{"formula": "Y3ZrO6", "sg": "R-3, No. 148", "xc": "HSE06 with spin-orbit coupling", "valley splitting energy at the top of the valence band with the HSE06 hybrid functional [meV]": 0.000, "Rashba contribution to the spin texture at the conduction band edge (HSE06) [%]": 0.00, "proportion of Rashba-type spin texture at the VB edge calculated with HSE06 [%]": 0.00}